First-principles data

r2SCAN meta-GGA predicts that O6 Ru1 Y2 (P2$_1$/c) has a d$_{NN}$(Ru–O) of 1.88 angstrom and a d$_{NN}$(Y–O) of 2.26 angstrom. r²SCAN+U gives F6 Ga1 Mo1 (R$\bar{3}$) a d$_{NN}$(Ga–F) of 1.89 angstrom and a d$_{NN}$(Mo–F) of 2.07 angstrom. r²SCAN+rVV10 gives SbSiSe3 (R-3) a shortest Si–Si distance of 2.28 angstrom, a d$_{NN}$(Si–Se) of 2.29 angstrom and a d$_{NN}$(Sb–Se) of 2.91 angstrom. r2SCAN meta-GGA predicts that 1:2 ordered perovskite Ba$_3$CaNb$_2$O$_9$ has a d$_{NN}$(Nb–O) of 1.91 angstrom, a d$_{NN}$(Ca–O) of 2.27 angstrom and a d$_{NN}$(Ba–O) of 2.92 angstrom. r2SCAN meta-GGA predicts that Fe1 Ni2 Se4 (C2/m) has a d$_{NN}$(Ni–Se) of 2.42 angstrom and a d$_{NN}$(Fe–Se) of 2.50 angstrom. r²SCAN+rVV10 predicts that As1 Se1 Si1 (Pnna) has a d$_{NN}$(Si–Se) of 2.28 angstrom and a d$_{NN}$(Si–As) of 2.38 angstrom. r2SCAN meta-GGA predicts that C3 Cr2 Tm2 (C2/m) has a d$_{NN}$(Cr–C) of 1.88 angstrom and a d$_{NN}$(Tm–C) of 2.40 angstrom. r²SCAN+rVV10 gives Au1 Ga1 Se2 (P4$_2$/m) a d$_{NN}$(Au–Se) of 2.42 angstrom and a d$_{NN}$(Ga–Se) of 2.45 angstrom. r²SCAN+rVV10 predicts that Ag2 Se4 Sn1 Sr1 (I222) has a d$_{NN}$(Sn–Se) of 2.53 angstrom, a d$_{NN}$(Ag–Se) of 2.58 angstrom and a d$_{NN}$(Sr–Se) of 3.30 angstrom. r2SCAN meta-GGA gives hexagonal YH$_3$ (P$\bar{3}$c1) a shortest H–H distance of 2.13 angstrom and a d$_{NN}$(Y–H) of 2.14 angstrom. r2SCAN meta-GGA predicts that orthorhombic CaF$_2$ has a d$_{NN}$(Ca–F) of 2.29 angstrom. r2SCAN meta-GGA predicts that Na6 O9 S2 (Fm$\bar{3}$m) has a d$_{NN}$(S–O) of 1.48 angstrom and a d$_{NN}$(Na–O) of 2.28 angstrom. r2SCAN meta-GGA predicts that Ag1 Cu1 F6 (P312) has a d$_{NN}$(Cu–F) of 1.88 angstrom and a d$_{NN}$(Ag–F) of 2.06 angstrom. r²SCAN+rVV10 predicts that Mo1 Te6 W2 (P$\bar{6}$m2) has a d$_{NN}$(Mo–Te) of 2.72 angstrom and a d$_{NN}$(W–Te) of 2.72 angstrom. r²SCAN+rVV10 predicts that 1T-VS$_2$ has a d$_{NN}$(V–S) of 2.36 angstrom. r²SCAN+U predicts that Ca2MgFe(CO3)4 (P-1) has a d$_{NN}$(C–O) of 1.28 angstrom, a d$_{NN}$(Mg–O) of 2.09 angstrom, a d$_{NN}$(Fe–O) of 2.12 angstrom and a d$_{NN}$(Ca–O) of 2.34 angstrom.